We ran HSE12s on the (010) surface plane of Ag4PdSn (space group C2/m) (8.5 Å film) and found that its computed bandgap is 0.00 eV.

When the (100) surface plane of CdPSb (space group C2) (8.8 Å film) is calculated with HSE06, the computed bandgap is 1.20 eV.

We ran HSE06 on the (0001) surface plane of Fe3Mn (space group P6_3/mmc) (3.9 Å film) and found that its computed bandgap is 0.00 eV.

When CuMn3O4 (space group Fmmm) is calculated with r²SCAN, the computed bandgap is 0.00 eV.

We ran HSE06 on the (110) surface of Ni3ZnAl2 (space group P4/mmm) (6.1 Å film) and found that its computed bandgap is 0.00 eV.

When a (100) slab of Bi2CsF7 (about 7 Å thick (on the ordered crystal's own axes), with Cl for the outermost F) is calculated with HSE06, the computed bandgap is 4.69 eV.

We ran HSE06+D3 on a two-dimensional crystal of Mo2O11TaV (space group R3m) (2 layers) and found that its computed bandgap is 2.04 eV.

We ran WC on the (110) surface of FeAuZn (space group P4/nmm) (8.3 Å film) and found that its computed bandgap is 0.00 eV.

We ran evGW0@r²SCAN on Cd2S3Zn (space group Cc) and found that its computed bandgap is 2.58 eV.

We ran PBEsol on the (010) surface of Mo3CoNi2Si3 (space group Imm2) (8.1 Å film) and found that its computed bandgap is 0.00 eV.

We ran HISS+SOC on Cs3F6Ga (space group R-3) and found that its computed bandgap is 9.07 eV.

We ran HLE17 on the (010) surface plane of AgBaSbSe3 (space group P2_1/m) (4.2 Å film) and found that its computed bandgap is 2.07 eV.